DFT results

r²SCAN+rVV10 predicts that a short-circuited Mo(110)/wurtzite Al0.67Sc0.33N(0001)/Mo(110) capacitor (8 cation planes thick, ordered alloy with zigzag chains of the rarer cation, bcc Mo strained to fit the film, abrupt single-domain model, with Sc in place of all the outermost cations at its top interface, polarized toward the top interface, planes counted from the interface that the polarization points away from) (remark: not checked against measurements) has an average Bader charge of the cations in cation plane 7 of 2.23 e and an average Bader charge of the cations in cation plane 8 of 1.74 e.